Ir3Ga2Al [P4/mmm, #123]; DFT (LDA) (remark: doubtful: the average over energy may be far from the value at the Fermi level itself, and can even change the other way); D(E) averaged from about 0.2 eV below to about 0.2 eV above E_F 0.370 states/eV per atom
CuSnPTe [R3m, #160], on the lattice of CuSnAsTe; DFT (r2SCAN); D(E) averaged from about 0.2 eV below to about 0.2 eV above E_F 0.242 states/eV per atom; average v_F 3.846 10⁵ m/s